crystal; symmetry; case; functional; result
silver metaborate; I-42d; negative charge carriers (e⁻); r²SCAN+SOC; "Seebeck coefficient at 900 K (doping 1e+18 per cm³) -545 μV/K; Seebeck coefficient at 900 K (doping 1e+19 per cm³) -348 μV/K; Seebeck coefficient at 900 K (doping 1e+20 per cm³) -165 μV/K"
Cs2Sn(NH2)6; P-3; -; r²SCAN+rVV10; "rms displacement along one axis at 0 K (Cs) 0.050 Å; rms displacement along one axis at 0 K (Sn) 0.042 Å; rms displacement along one axis at 0 K (N) 0.072 Å; rms displacement along one axis at 0 K (H) 0.150 Å"
La3Si3Cl2; C2/m; -; HSE06+SOC; "undoped conductivity over relaxation time (300 K) 86 ×10¹⁸ per Ω m s; undoped conductivity over relaxation time (600 K) 86 ×10¹⁸ per Ω m s; undoped conductivity over relaxation time (900 K) 85 ×10¹⁸ per Ω m s"
YAgS2; P3m1; -; DFT-r2SCAN; formation energy -1.6 eV/atom